yttrium orthoniobate (P2/c, no. 13) | PBEsol | transverse speed of sound in a polycrystal: 3.513 km/s | elastic Debye temperature: 510.7 K
Sn3SiO8 (Immm, no. 71) | MACE-MPA-0+D3(BJ) (machine-learned potential) | transverse speed of sound in a polycrystal: 3.750 km/s | elastic Debye temperature: 558.0 K
Hf4CN3 (Pm-3m, no. 221) | PBE | transverse speed of sound in a polycrystal: 3.571 km/s | elastic Debye temperature: 515.1 K
Si3Ge5 (P-43m, no. 215) | GFN1-xTB (tight binding) | transverse speed of sound in a polycrystal: 3.075 km/s | elastic Debye temperature: 356.7 K
Ti2ZrSi3O12 (P1, no. 1) | MACE-MPA-0 (machine-learned potential) | transverse speed of sound in a polycrystal: 2.099 km/s | elastic Debye temperature: 270.4 K
Hf2ZrSnO8 (Cm) | PBE | transverse speed of sound in a polycrystal: 2.569 km/s | elastic Debye temperature: 354.9 K
Zr6CO (P312, no. 149) | MACE-MPA-0 (machine-learned potential) | transverse speed of sound in a polycrystal: 2.781 km/s | elastic Debye temperature: 349.7 K
MoWCr2Si8 (P-1) | MACE-MPA-0 (machine-learned potential) | transverse speed of sound in a polycrystal: 5.016 km/s | elastic Debye temperature: 704.1 K
Al3GaSb4 (P-43m) | PET-OMAD-S (machine-learned potential) | transverse speed of sound in a polycrystal: 2.503 km/s | elastic Debye temperature: 269.2 K
magnesium metasilicate (C2/m, no. 12) | PBEsol | transverse speed of sound in a polycrystal: 5.048 km/s | elastic Debye temperature: 773.1 K [experiment: MgSiO3 (enstatite, Pbca): Debye temperature 734 K (298 K, from elastic constants); MgSiO3 (perovskite, Pnma): transverse speed of sound 6.57 km/s (298 K, Brillouin scattering)]
ZnMg3F8 (Immm, no. 71) | SevenNet-l3i5+D3(BJ) (machine-learned potential) | transverse speed of sound in a polycrystal: 3.603 km/s | elastic Debye temperature: 533.6 K
Co3FeTi4 (Im-3m, no. 229) | PET-OMat-S (machine-learned potential) | transverse speed of sound in a polycrystal: 3.120 km/s | elastic Debye temperature: 440.8 K